## TlInF3 (110) (space group C2/m), thickness t = 4.2 Å
GGA-PBEsol results
calculated Eg^dir: 3.217 eV

## Ca3Zn8In3 (space group C2/m), silicon atom occupying an indium lattice site (8-fold site), substitution level 1/6
GGA-PBEsol results
density of states N(E) averaged over approximately EF ± 0.4 eV: 0.385 states/eV per atom

## AgCuAl3 (space group I4mm)
DFT-LDA results
density of states N(E) averaged over approximately EF ± 0.2 eV: 0.338 states/eV per atom

## La2AuZn4Al3 (space group P-4m2), cadmium atom occupying an aluminum lattice site (5-fold site), substitution level 1/12
r2SCAN+SOC results
density of states N(E) averaged over approximately EF ± 0.4 eV: 0.457 states/eV per atom

## Ba2GeNAs (space group P2_1/m), neutral arsenic monovacancy, supercell size: 40 atoms, reference: pure elements
GGA-PBEsol results
formation energy: 1.94 eV

## Zr3AlC2 MAX phase, phosphorus atom occupying a carbon lattice site, substitution level 1/12
HSE results
substitution energy E_sub: 0.07 eV

## ThNAt (space group P4/nmm), carbon atom occupying a nitrogen lattice site, substitution level 1/8
r2SCAN+D3(BJ) results
net spin magnetisation per cell: 1 μB
largest on-site spin moment: 0.524 μB

## SnPtS2Te2 (space group Imm2), antimony atom occupying a tellurium lattice site (next to 2 Pt and 1 Sn), substitution level 1/8
r²SCAN results
unit-cell edge length a: 7.536 angstrom
b-axis length: 7.983 angstrom
unit-cell parameter c: 10.63 angstrom
average distance from the dopant site to its 3 nearest neighbors: 2.719 angstrom
relative change in volume per atom: -0.133 %

## W3Mo2S7Se3 (space group Cm), two-dimensional crystal, 1L
r2SCAN+D3(BJ) results
remark: doubtful
orientationally averaged effective hole mass (harmonic average): 0.482 m₀

## Y3Rh2Ag (110) (space group P4/mmm), thickness t = 9.6 Å
PBEsol+DMFT results
largest long-lived d-shell local moment in the paramagnetic state: 0.030 μB
maximum equal-time d-shell moment: 1.193 μB
quasiparticle mass enhancement: 1.018

## Pt2Pd4In (110) (space group C2/m), thickness t = 10.7 Å
GGA-PBEsol results
density of states N(E) averaged over approximately EF ± 0.2 eV: 1.225 states/eV per atom

## AlB2-type MgB2 (space group P6/mmm), arsenic atom occupying a magnesium lattice site, substitution level 1/18
HSE results
density of states N(E) averaged over approximately EF ± 0.4 eV: 0.182 states/eV per atom

## K2Y4Cu4Se9 (space group C2/m), neutral Se vacancy (site 2 of 5), 38-atom cell, from the pure elements
SG4 results
remark: doubtful: it includes the strain energy of another functional's geometry
formation energy: 3.58 eV

## HfSbTe (space group Immm)
AM05 results
remark: doubtful: it includes the strain energy of another functional's geometry
ΔEf: -0.66 eV atom⁻¹

## bixbyite La2O3, potassium atom occupying a lanthanum lattice site (site 1 of 2), substitution level 1/16
HSE results
calculated largest spacing between adjacent energy levels near the Fermi level: 4.439 eV
calculated occupied-unoccupied gap: 0.000 eV
net spin magnetisation per cell: 2 μB
largest on-site spin moment: 0.196 μB
lab value: La2O3 (C-form, Ia-3): optical gap = 5.6 eV (film, onset of strong absorption, UV absorption edge)

## AgInSn (110) (space group F-43m), thickness t = 9.3 Å
r²SCAN results
density of states N(E) averaged over approximately EF ± 0.2 eV: 0.322 states/eV per atom

## Nb2O5 (space group P-1), aluminum atom occupying a niobium lattice site, substitution level 1/8
HSE results
remark: doubtful
calculated largest spacing between adjacent energy levels near the Fermi level: 1.282 eV
lab value: Nb2O5 (phase not stated): band gap = 3.4 eV (n-type)

## Y5AgZn2 (space group Fmmm), neutral antisite zinc on the silver sublattice, supercell size: 32 atoms, reference: pure elements
PET-OMat-S (machine-learned potential) results
formation energy: -0.04 eV

## H-phase Ti2AlC, bismuth atom occupying a titanium lattice site, substitution level 1/16
MS1 results
density of states N(E) averaged over approximately EF ± 0.4 eV: 0.387 states/eV per atom

## Cd2Zn3STe4 (space group R3m)
GGA-PBEsol results
bulk modulus K: 48 GPa

## Ti2TaNb3 (001) (space group P-1), thickness t = 13.8 Å
r²SCAN results
vacuum work function: 4.67 eV

## Ba2ZnUO6 (space group Fm-3m), neutral antisite zinc on the barium sublattice, supercell size: 30 atoms
HSE results
calculated largest spacing between adjacent energy levels near the Fermi level: 3.430 eV
calculated occupied-unoccupied gap: 3.430 eV

## HfTi2VO8, (001)-oriented slab, thickness ≈ 10 Å, indices referred to the ordered cell, S substituted for the outermost O
HSE results
calculated band gap: 0.00 eV

## Y2Pt2Sn (100) (space group P4/mbm), thickness t = 3.8 Å
HISS+SOC results
remark: doubtful: it includes the strain energy of another functional's geometry
surface energy: 1.47 J/m^2